First-principles data

Task: estimate the HSE06 on r2SCAN geometries result for an O atom (bonded to 1 In and 3 Zn; 2.98 Å from the defect) at an O vacancy holding one H (charge -1; as H on metal; the missing O was bonded to 2 In and 1 Zn; nearest metals In at 1.4 Å, In at 2.0 Å, Zn at 3.1 Å, Zn at 3.2 Å and In at 3.7 Å) in amorphous indium-zinc oxide (2:1 In:Zn) (remark: such values missed their lab check; a learned potential made the glass; metals trap two of the electrons, and in HSE06 such forms are almost never as stable as charge +1; includes a lasting rearrangement of the glass).
Answer: ¹⁷O QCC (C_Q) -3.48 MHz

Task: estimate the r2SCAN+rVV10 result for a neutral As atom on N's site in clean AlN(000-1)-(2×2) surface with Al adatoms (1.00 nm² surface cell) (remark: this method missed its lab check).
Answer: E_seg from atomic layer 5 to a surface-layer site carrying an adatom (negative if favourable) -3.45 eV, segregation energy E(threefold top-layer site) − E(atomic layer 5) -2.64 eV and energy of segregation to atomic layer 3 from atomic layer 5 (negative values favor segregation) -1.85 eV